formula & case & method & remark & result \\
\hline
bilayer of α-In2Se3-type In2S3 (fourfold side down) on α-In2Se3-type In2S3 (fourfold side up) sliding from AcBbA BcCaB to AcBbA CaAbC stacking & atomic planes listed from the bottom, A/B/C for anions and a/b/c for cations & optB86b-vdW & not checked against measurements; a layer's own planes slip at some shifts, so it may keep its form only by symmetry; sensitive to the choice of valence shells; a change to the β form may be easier than sliding & sliding barrier 20.49 meV per unit cell; sliding barrier per area 1.570 meV/Å² \\
a parallel bilayer of MoS2 sliding from AbA BcB to AbA CaC stacking & under a vertical pressure of 0.5 GPa, sites lettered from the bottom, anions in capitals & optB86b-vdW & not checked against measurements; sensitive to the choice of valence shells & sliding barrier 18.50 meV per unit cell; sliding barrier per area 2.138 meV/Å²; peak interlayer shear stress 593 MPa \\